Computed values

Q: What does r²SCAN give for an O atom (bonded to 1 Ga and 2 Zn; 3.99 Å from the defect) at an O vacancy (charge 0; the missing O was bonded to 1 In, 2 Ga and 1 Zn; nearest metals Ga at 1.5 Å, Ga at 1.7 Å, Zn at 2.2 Å, In at 2.4 Å and Ga at 3.5 Å) in amorphous-phase InGaZnO₄ (remark: such values missed their lab check; a learned potential made the glass)?
A: The quadrupole coupling C_Q of ¹⁷O is -4.37 MHz and the field-gradient asymmetry η is 0.36.

Task: estimate the ωB97M-V//ωB97X-D3(BJ) result for the gas-phase bond fission of ZnF₂ yielding ZnF + F (remark: not checked against measurements).
Answer: bond dissociation energy at 0 K 5.12 eV

Q: What does r2SCAN + defect scattering theory give for a chlorine interstitial in Rh (Fm3̄m)?
A: The residual resistivity in the dilute limit is 4.63 μΩ cm per at.%.

Q: What does B2GP-PLYP-D3(BJ)//ωB97X-D3(BJ) give for the gas-phase dissociative ionization e⁻ + TeMe(SH) → TeMe⁺ + SH + 2 e⁻ (remark: not checked against measurements)?
A: The thermochemical threshold energy at 0 K is 10.46 eV.

Q: What does r²SCAN give for Cl on O's site in amorphous In-Ga-Zn oxide (In:Ga:Zn = 5:1:3) (at an O site originally bonded to Ga at 1.79 Å, Zn at 1.88 Å, In at 2.10 Å) (remark: a learned potential made the glass; not checked against measurements; one site in one model)?
A: The reaction energy of filling the O vacancy (negative if favourable) (from ½Cl2, charge 0 when empty and +1 when filled, Fermi level at the conduction band minimum) is -1.79 eV and the reaction energy of filling the O vacancy (negative if favourable) (from ½Cl2, charge +2 when empty and +1 when filled, Fermi level at the conduction band minimum) is -0.72 eV.

Task: estimate the rev-vdW-DF2 with HSE06 band edges result for Sb on Se's site in 2H-MoSe2 (P63/mmc) (with the pure elements as reservoirs) (remark: not checked against measurements).
Answer: formation energy with Fermi level in mid gap 1.57 eV and most stable charge with Fermi level in mid gap -1 e

Task: estimate the RPBE//rev-vdW-DF2 result for the surface reaction CH₂CCHCCH₂(ads) + O(ads) → CH₂CCHCCH(ads) + OH(ads) on Mo(111) (remark: not checked against measurements).
Answer: reaction energy (each species adsorbed separately) 0.28 eV

Q: What does r²SCAN give for PtAl₂ (Fm3̄m) (CaF2 prototype, tensile axis ∥ [110], all other σ_ij = 0)?
A: The strain energy (at 15% tensile strain) is 174.0 meV/atom and the strain energy (at 17.5% tensile strain) is 231.1 meV/atom.